Sr2Zr3N5 [P21/m] by a learned potential, quasi-harmonic to first order, on a structure that the potential relaxed and DFT didn't -> direction-averaged linear CTE at 300 K (MLIP) 8.2 ppm/°C, average coefficient of linear thermal expansion between 300 and 1000 K from a machine-learned interatomic potential 9.3 ppm/°C, thermodynamic Grüneisen parameter at 300 K computed with a machine-learned interatomic potential 1.61, (∂P/∂T)_V at 300 K from a machine-learned interatomic potential 3.91 MPa/K